Computed values

monoclinic CoAu₅In₄ in No. 8, (010) facet, 6.6-Å-thick slab; PET-OMat-S (machine-learned potential); surface energy: 0.70 J/m^2
tetragonal TiAgAl₂ in No. 119, (100) facet, 9.7-Å-thick slab; r2SCAN+SOC; surface energy: 1.73 J/m^2
trigonal Pt₂PdTe₆ in No. 162, (112̄0) facet, 10.5-Å-thick slab; optB86b-vdW (remark: doubtful: it includes the strain energy of another functional's geometry); surface energy: 0.76 J/m^2
orthorhombic La₂AuCu in No. 31, (110) facet, 7.9-Å-thick slab; SevenNet-l3i5 (machine-learned potential); surface energy: 0.53 J/m^2
orthorhombic Ba₃Au₄ in No. 71, (100) facet, 10.9-Å-thick slab; MACE-MPA-0 (machine-learned potential); surface energy: 0.51 J/m^2
tetragonal Y₂Sb in No. 129, (100) facet, 11.0-Å-thick slab; LDA (remark: doubtful: it includes the strain energy of another functional's geometry); surface energy: 1.24 J/m^2
tetragonal YInBi₂ in No. 123, (110) facet, 8.8-Å-thick slab; PBEsol; surface energy: 0.55 J/m^2
rhombohedral BaHfS₃ in No. 167, (101̄0) facet, 4.1-Å-thick slab; vdW-DF-C09 (remark: doubtful: it includes the strain energy of another functional's geometry); surface energy: 0.70 J/m^2
Mg2Pt in I4/mcm, (101) surface, 6.3 Å film; LDA (remark: doubtful: it includes the strain energy of another functional's geometry); surface energy: 1.30 J/m^2
monoclinic HfO₂ in No. 14, (100) facet, 5.0-Å-thick slab; LDA (remark: doubtful: it includes the strain energy of another functional's geometry); surface energy: 1.88 J/m^2
monoclinic V₅Pd in No. 12, (100) facet, 17.7-Å-thick slab; r2SCAN; surface energy: 3.12 J/m^2
tetragonal YCuOSe in No. 129, (100) facet, 9.6-Å-thick slab; r2SCAN; surface energy: 0.99 J/m^2
tetragonal ordered Hf₀.₂Ti₀.₈N in No. 139, (110) facet, 4.3-Å-thick slab; PBEsol; surface energy: 1.57 J/m^2
rhombohedral Ni₃Cu in No. 166, (112̄0) facet, 4.9-Å-thick slab; r2SCAN (remark: doubtful: it includes the strain energy of another functional's geometry); surface energy: 2.35 J/m^2
orthorhombic Ta₂Ru₅As in No. 55, (100) facet, 13.5-Å-thick slab; HSE06 (remark: doubtful: it includes the strain energy of another functional's geometry); surface energy: 2.86 J/m^2
orthorhombic WMoGe₂Si₂ in No. 38, (010) facet, 6.9-Å-thick slab; LDA (remark: doubtful: it includes the strain energy of another functional's geometry); surface energy: 2.26 J/m^2